First-principles data

PBE gives ordered Hf0.5Ti0.5N(11-20) surface (space group P-6m2, no. 187) (9.1 Å film) (remark: doubtful: it includes the strain energy of another functional's geometry) a surface energy γ of 2.68 J/m^2.

PBEsol predicts that PtCu6(100) surface (space group C2/m, no. 12) (12.9 Å film) (remark: doubtful: it includes the strain energy of another functional's geometry) has a surface energy γ of 1.70 J/m^2.